{"compound": "hexagonal gallium nitride", "system": "(Si(Ga) + Va(Ga)) complex, energetically preferred configuration in each charge state", "method": "DFT-HSE06", "remark": "not checked against measurements", "lowest eigenvalue of the elastic dipole tensor in charge state -1, with the Fermi level at the VBM (positive for lattice expansion) [eV]": -6.0, "middle of the three eigenvalues of the elastic dipole P, charge state q = -1, Fermi level pinned at the VBM, P > 0 for expansion [eV]": -2.8, "largest eigenvalue of the defect force-dipole tensor at charge -1, with the Fermi level at the valence band edge (positive when the defect expands the lattice) [eV]": -1.2}